DFT results

RuIr₄(101̄1) surface [R3̄m], slab thickness = 4.7 Å
functional: PBEsol
surface energy: 3.22 J/m2

HgAs₂(112̄0) surface [P3̄m1], slab thickness = 5.5 Å
functional: PBEsol
mean distance to the nearest neighbour: 2.618 Å
distance between the film's outermost nuclei: 3.817 Å
shortest distance between two atoms: 2.428 Å

MgCd₂Hg₂Te₅ [Cm], In replacing Cd (In_Cd) (site 2 of 2), 1 out of 6
functional: PBEsol
calculated widest gap near the Fermi level: 0.250 eV
calculated gap between filled and empty levels: 0.000 eV

Y₂GaSi₂ [P4/mbm], Cu replacing Ga (Cu_Ga), 1 out of 6
functional: PBEsol
remark: doubtful
substitution energy: 0.16 eV

Zr₄C₃P [R3̄m]
functional: r2SCAN
volume: 14.4 Å³/atom

TaNb₃Ru₄ [I4/mmm]
functional: RPA@r²SCAN
formation energy: -0.26 eV/atom

HgIrCl₆ [C2], two-dimensional structure, thickness of 2 layers
functional: vdW-DF-cx
magnetic moment: 0.04 μB/atom

Cu₂SiSe₃ [Cmc2₁]
functional: r2SCAN
formation energy: -0.35 eV/atom

Ba₄GaTaO₈ [Cmmm]
functional: MACE-MPA-0 (machine-learned potential)
formation energy: -2.83 eV/atom

CaCu₆Al₆ [C2/m], neutral Al vacancy (V_Al) (site 3 of 3), 26-site supercell
functional: PBEsol
density of states within about 0.4 eV of the Fermi level: 0.358 states/eV per atom

CoSn₂(101) surface [I4/mcm], slab thickness = 8.2 Å
functional: PBEsol
density of states within about 0.2 eV of the Fermi level: 0.697 states/eV per atom

WReS2Se2 [Cm]
functional: r²SCAN+D3(BJ)
volume: 19.2 Å³/atom

RhCu3Al6 [P3m1]
functional: r²SCAN+D3(BJ)
calculated band gap: 0.00 eV

Y5N [R-3m], P substituting for N, 1 in 4
functional: r2SCAN
substitution energy: 0.74 eV

ZrRu₆P₄ [P6̄m2], neutral Ru vacancy (V_Ru) (4-fold site), 33-site supercell
functional: rev-vdW-DF2
density of states within about 0.4 eV of the Fermi level: 0.461 states/eV per atom

Sc₄AsSb₂Bi [P2/m], neutral Sb vacancy (V_Sb) (site 2 of 2), supercell size: 32 atoms, reference: pure elements
functional: TM
remark: doubtful: it includes the strain energy of another functional's geometry
formation energy: 3.07 eV